Computed values

According to DFT-HSE06, Ba2IrNbO6 in Fm-3m has a net magnetization of 0.00 μB/atom.

At the DFT-HSE06 level, Al16O40OsTi7 in Pmm2 (remark: the magnetic order is undecided) shows a net magnetization of 0.03 μB/atom.

According to r2SCAN+rVV10, Al2CuF15In2 in P-1 has a net magnetization of 0.00 μB/atom.

According to r2SCAN+rVV10, ordered Ta0.5Nb0.5C in R-3m has a net magnetization of 0.00 μB/atom.